{"formula": "BaLaNO", "sg": "Pmc21", "case": "neutral N vacancy, 32-atom cell", "xc": "PBEsol", "net spin magnetic moment per cell [μB]": 1, "highest spin moment of any atom [μB]": 0.021}
{"formula": "Nb5Te", "sg": "Cmmm", "xc": "r²SCAN", "calculated VBM–CBM gap [eV]": 0.00}
{"formula": "Sn3Si4Ge7", "sg": "R3", "case": "As substituting for Ge (site 2 of 3), 1 in 14", "xc": "HSE06", "calculated widest DOS gap near the Fermi level EF [eV]": 0.652, "calculated HOMO-LUMO gap [eV]": 0.000}
{"formula": "hexagonal AuRhO2", "sg": "P6_3/mmc, No. 194", "case": "neutral interstitial oxygen, supercell size: 32 atoms", "xc": "r2SCAN+D3(BJ)", "calculated HOMO-LUMO gap [eV]": 0.000}
{"formula": "tetragonal Y4Au3Zn", "sg": "P4/mmm, No. 123", "case": "(110) facet, 10.1 Å thick", "xc": "vdW-DF-cx", "calculated VBM–CBM gap [eV]": 0.00}
{"formula": "Mo15Si2Sb10", "sg": "Cm", "case": "middle pair", "xc": "r²SCAN", "lattice constant a [Å]": 14.22, "b lattice parameter [Å]": 10.15, "unit-cell parameter c [Å]": 10.06, "shortest Si–Si distance [Å]": 3.947}
{"formula": "triclinic V5O12", "sg": "P1, No. 1", "case": "titanium-for-vanadium substitution (site 5 of 5), x_Ti = 20%", "xc": "r2SCAN+D3(BJ)-ATM", "calculated widest DOS gap near the Fermi level EF [eV]": 2.246, "calculated HOMO-LUMO gap [eV]": 2.246}
{"formula": "monoclinic BaPbHgO2Br2", "sg": "Cm, No. 8", "case": "lithium-for-mercury substitution, 1 in every 4 substituted", "xc": "GAM", "net spin magnetic moment per cell [μB]": 1, "highest spin moment of any atom [μB]": 0.165}